Simulation summary

1. trigonal GaBP2 [No. 156], uniaxially strained by +2% along [0001]: revPBE calculated E_g 0.29 eV
2. trigonal tin platinum sulfide SnPtS4 [No. 164], (0001) biaxial strain, ε = +2.25%: GW (G0W0@PBE) calculated minimum direct band gap 1.646 eV